First-principles data

When rhodium vanadate [Pnc2] is calculated with G0W0 with the Bethe-Salpeter equation (from r2SCAN), the lowest G₀W₀-BSE excitation energy at Q = 0 is 0.90 eV and the theoretical excitonic binding energy entering the optical bandgap is 0.09 eV.
We ran G0W0 with the Bethe-Salpeter equation (from r2SCAN) on YScCl6 [R3] and found that its lowest G₀W₀-BSE excitation energy at Q = 0 is 5.62 eV and its theoretical excitonic binding energy entering the optical bandgap is 1.73 eV.